Calculated properties

Crystal & Space group & Theory & Result \\
\hline
Sr3Ir4Sn13 & Pm-3n & r²SCAN & mean Bader effective charge Q$_B$ of Sr 1.37 e; mean Bader effective charge Q$_B$ of Ir -1.38 e; mean Bader effective charge Q$_B$ of Sn 0.11 e \\
Mg$_4$PdPt$_2$ & R$\bar{3}$m & r²SCAN & mean Bader effective charge Q$_B$ of Mg 1.57 e; mean Bader effective charge Q$_B$ of Pd -1.12 e; mean Bader effective charge Q$_B$ of Pt -2.58 e \\
Y$_8$CuAl$_2$ & C2/m & r²SCAN & mean Bader effective charge Q$_B$ of Y 0.95 e; mean Bader effective charge Q$_B$ of Cu -2.58 e; mean Bader effective charge Q$_B$ of Al -2.53 e \\
Li$_2$Sn$_3$(P$_2$O$_7$)$_2$ & P$\bar{1}$ & r²SCAN & mean Bader effective charge Q$_B$ of Li 0.91 e; mean Bader effective charge Q$_B$ of Sn 1.55 e; mean Bader effective charge Q$_B$ of P 3.86 e; mean Bader effective charge Q$_B$ of O -1.57 e \\
La$_2$PdPt$_4$Sb$_3$ & P$\bar{4}$m2 & r²SCAN & mean Bader effective charge Q$_B$ of La 1.68 e; mean Bader effective charge Q$_B$ of Pd -0.30 e; mean Bader effective charge Q$_B$ of Pt -1.02 e; mean Bader effective charge Q$_B$ of Sb 0.34 e \\
CsGaHP$_3$O$_{10}$ & Pca2$_1$ & r²SCAN & mean Bader effective charge Q$_B$ of Cs 0.93 e; mean Bader effective charge Q$_B$ of Ga 2.14 e; mean Bader effective charge Q$_B$ of H 0.67 e; mean Bader effective charge Q$_B$ of P 3.89 e; mean Bader effective charge Q$_B$ of O -1.54 e \\
RaAl$_2$S$_4$ & Cccm & r2SCAN+rVV10 & mean Bader effective charge Q$_B$ of Ra 1.59 e; mean Bader effective charge Q$_B$ of Al 2.35 e; mean Bader effective charge Q$_B$ of S -1.57 e \\
Y$_4$GeAsS$_2$ & P2/m & r²SCAN & mean Bader effective charge Q$_B$ of Y 1.79 e; mean Bader effective charge Q$_B$ of Ge -2.09 e; mean Bader effective charge Q$_B$ of As -1.91 e; mean Bader effective charge Q$_B$ of S -1.57 e \\
Rb3AsSe16 & Fd-3 & r2SCAN+rVV10 & mean Bader effective charge Q$_B$ of Rb 0.82 e; mean Bader effective charge Q$_B$ of As 0.58 e; mean Bader effective charge Q$_B$ of Se -0.19 e \\
Ba$_4$SeS$_3$ & P2/m & r2SCAN+rVV10 & mean Bader effective charge Q$_B$ of Ba 1.44 e; mean Bader effective charge Q$_B$ of Se -1.40 e; mean Bader effective charge Q$_B$ of S -1.45 e \\
Sr$_4$Ag$_2$Zn & R$\bar{3}$m & r²SCAN & mean Bader effective charge Q$_B$ of Sr 1.21 e; mean Bader effective charge Q$_B$ of Ag -1.78 e; mean Bader effective charge Q$_B$ of Zn -1.28 e \\
Ra2MnWO6 & Fm-3m & r2SCAN+U & mean Bader effective charge Q$_B$ of Ra 1.64 e; mean Bader effective charge Q$_B$ of Mn 1.56 e; mean Bader effective charge Q$_B$ of W 3.14 e; mean Bader effective charge Q$_B$ of O -1.33 e \\
Co$_3$RhGa$_4$ & Pmmm & r²SCAN & mean Bader effective charge Q$_B$ of Co -0.29 e; mean Bader effective charge Q$_B$ of Rh -0.79 e; mean Bader effective charge Q$_B$ of Ga 0.41 e \\
RbPtGe2 & Cmcm & r²SCAN & mean Bader effective charge Q$_B$ of Rb 0.75 e; mean Bader effective charge Q$_B$ of Pt -1.04 e; mean Bader effective charge Q$_B$ of Ge 0.15 e \\
Y$_5$Sn$_3$Se & P6$_3$/mcm & r²SCAN & mean Bader effective charge Q$_B$ of Y 1.57 e; mean Bader effective charge Q$_B$ of Sn -2.12 e; mean Bader effective charge Q$_B$ of Se -1.49 e \\
NbVCP & P$\bar{6}$m2 & r²SCAN & mean Bader effective charge Q$_B$ of Nb 1.54 e; mean Bader effective charge Q$_B$ of V 1.40 e; mean Bader effective charge Q$_B$ of C -1.78 e; mean Bader effective charge Q$_B$ of P -1.16 e \\
Ca$_6$As$_2$PN & P2$_1$/c & r2SCAN+rVV10 & mean Bader effective charge Q$_B$ of Ca 1.40 e; mean Bader effective charge Q$_B$ of As -2.11 e; mean Bader effective charge Q$_B$ of P -2.09 e; mean Bader effective charge Q$_B$ of N -2.09 e \\
CsU$_2$(PO$_4$)$_3$ & P2$_1$/c & r2SCAN+U & mean Bader effective charge Q$_B$ of Cs 0.92 e; mean Bader effective charge Q$_B$ of U 2.80 e; mean Bader effective charge Q$_B$ of P 3.89 e; mean Bader effective charge Q$_B$ of O -1.52 e \\
BiGeSbO$_6$ & P$\bar{3}$1c & r²SCAN & mean Bader effective charge Q$_B$ of Bi 2.12 e; mean Bader effective charge Q$_B$ of Ge 2.53 e; mean Bader effective charge Q$_B$ of Sb 3.06 e; mean Bader effective charge Q$_B$ of O -1.28 e \\
CsMnMo$_2$O$_8$ & C2/m & r2SCAN+U & mean Bader effective charge Q$_B$ of Cs 0.92 e; mean Bader effective charge Q$_B$ of Mn 1.95 e; mean Bader effective charge Q$_B$ of Mo 2.75 e; mean Bader effective charge Q$_B$ of O -1.05 e \\
La2Pd9Sb3 & Cmcm & r²SCAN & mean Bader effective charge Q$_B$ of La 1.63 e; mean Bader effective charge Q$_B$ of Pd -0.44 e; mean Bader effective charge Q$_B$ of Sb 0.23 e \\
In2SiTe6 & C2/c & r2SCAN+rVV10 & mean Bader effective charge Q$_B$ of In 0.80 e; mean Bader effective charge Q$_B$ of Si 0.87 e; mean Bader effective charge Q$_B$ of Te -0.41 e \\
α-Li$_7$VN$_4$ & - & r²SCAN & mean Bader effective charge Q$_B$ of Li 0.86 e; mean Bader effective charge Q$_B$ of V 1.85 e; mean Bader effective charge Q$_B$ of N -1.96 e \\
ScNiRu2Ga4 & R-3m & r²SCAN & mean Bader effective charge Q$_B$ of Sc 1.53 e; mean Bader effective charge Q$_B$ of Ni -0.20 e; mean Bader effective charge Q$_B$ of Ru -0.96 e; mean Bader effective charge Q$_B$ of Ga 0.15 e \\
LaNi$_6$As$_4$ & P$\bar{6}$m2 & r²SCAN & mean Bader effective charge Q$_B$ of La 1.47 e; mean Bader effective charge Q$_B$ of Ni 0.08 e; mean Bader effective charge Q$_B$ of As -0.48 e \\
Sr$_2$Mn(PO$_4$)(P$_2$O$_7$) & P2$_1$/c & r2SCAN+U & mean Bader effective charge Q$_B$ of Sr 1.71 e; mean Bader effective charge Q$_B$ of Mn 1.94 e; mean Bader effective charge Q$_B$ of P 3.87 e; mean Bader effective charge Q$_B$ of O -1.54 e \\
Y2MgPd3Ge4 & P-4m2 & r²SCAN & mean Bader effective charge Q$_B$ of Y 1.76 e; mean Bader effective charge Q$_B$ of Mg 1.58 e; mean Bader effective charge Q$_B$ of Pd -1.00 e; mean Bader effective charge Q$_B$ of Ge -0.53 e \\
Fr$_3$LaBr$_6$ & P4$_2$/m & r2SCAN+rVV10 & mean Bader effective charge Q$_B$ of Fr 0.86 e; mean Bader effective charge Q$_B$ of La 2.00 e; mean Bader effective charge Q$_B$ of Br -0.76 e \\
SrAg$_{10}$Ga$_2$ & Fmmm & r²SCAN & mean Bader effective charge Q$_B$ of Sr 1.43 e; mean Bader effective charge Q$_B$ of Ag -0.17 e; mean Bader effective charge Q$_B$ of Ga 0.12 e \\
Pd12Cu6Sb & R-3 & r²SCAN & mean Bader effective charge Q$_B$ of Pd -0.19 e; mean Bader effective charge Q$_B$ of Cu 0.25 e; mean Bader effective charge Q$_B$ of Sb 0.74 e \\
Mg$_{17}$RhZn$_{11}$ & Cm & r²SCAN & mean Bader effective charge Q$_B$ of Mg 1.42 e; mean Bader effective charge Q$_B$ of Rh -3.65 e; mean Bader effective charge Q$_B$ of Zn -1.86 e \\
ZrRh6Si4 & P-6m2 & r²SCAN & mean Bader effective charge Q$_B$ of Zr 1.83 e; mean Bader effective charge Q$_B$ of Rh -0.82 e; mean Bader effective charge Q$_B$ of Si 0.77 e \\